PdAl2 (Fm-3m) / r2SCAN / bulk modulus: 122 GPa
ordered TlGaSTe0.5Se0.5 (Pm) / PBEsol / bulk modulus: 28 GPa
Sc5Ru (C2/m) / PET-MAD-S 1.6 (machine-learned potential) / bulk modulus: 64 GPa
Na2LiAg2AuC6 (C2) / HSE06 / bulk modulus: 34 GPa
HgZn5S3Te3 (P3m1) / PET-OMAD-S (machine-learned potential) / bulk modulus: 55 GPa
Ti2GeSi2 (Immm) / PBEsol / bulk modulus: 134 GPa
Sr2PdGe (Amm2) / PBEsol / bulk modulus: 40 GPa
Cu2ZnBr4 (I-42m) / PBEsol / bulk modulus: 24 GPa